Simulation summary

Crystal  Symmetry  System  experimental value  Functional  Energy of formation [eV/atom]
Cs3Ta6Sn2Sb8  R-3m  -  -  r2SCAN+rVV10  -0.3
ThCu2P2  P-3m1  -  -  r2SCAN+rVV10  -0.9
AcGaGe  Imma  -  -  r2SCAN  -0.8
LaRu2B2  Fddd  -  -  r2SCAN  -0.6
HfTeSe  Pnma  -  -  r2SCAN  -1.3
Sc2S3-type Lu2Se3  -  -  -  r2SCAN+rVV10  -2.1
SrPdAs  P63/mmc  -  -  r2SCAN  -1.1
LaAlSi3  I4mm  no spin  -  r2SCAN  -0.3
YAuTe2  C2/m  -  -  r2SCAN+rVV10  -0.9
Co3B  Pnma  -  -  r2SCAN  -0.1
TbNi2Si2  I4/mmm  -  -  r2SCAN  -0.9
GeNF  R-3m  -  -  r2SCAN+rVV10  -1.1
HfTe2  P63mc  -  -  r2SCAN+D4  -1.0
ThCr2Si2-type LaCo2Si2  -  -  -  r2SCAN  -0.7
Pr2Y2O4S3  Amm2  -  -  r2SCAN  -3.1
La3PdAg2In3  P-62m  -  -  PBEsol  -0.6
O1-LiTiS2  -  -  -  PBE  -1.4
Ac2O2Te  I4/mmm  -  -  r2SCAN+rVV10  -3.3
BaBe3O4  P-62c  -  -  r2SCAN  -2.9
CuAl5S8 thiospinel  -  -  -  r2SCAN+rVV10  -1.2
NdZnAsO  R-3m  -  -  PBEsol  -1.8
hexagonal GaTe  P63/mmc  -  GaTe (C2/m): formation enthalpy -78 kJ/mol (298 K, calorimetry)  r2SCAN+rVV10  -0.4
YRuB2  Pnma  -  -  PBE  -0.6
Mg3Pt3Bi2Sb  P3m1  -  -  r2SCAN  -0.7
KCuH2  I-42d  -  -  HSE06  -0.1
ZnAl3As3I2  C2221  -  -  r2SCAN+rVV10  -0.6
YIrSn  P-62m  -  -  r2SCAN  -0.9
Lu3Y2Pt2In  Cmcm  -  -  r2SCAN  -0.8
NaCaAs  Pnma  -  -  r2SCAN+rVV10  -1.0
CaFeO3  Pnma  -  -  r2SCAN+U  -2.2
CsGaH2  Pnma  -  -  r2SCAN  -0.3
Ti2W3CuC4  P-6m2  -  -  r2SCAN  -0.4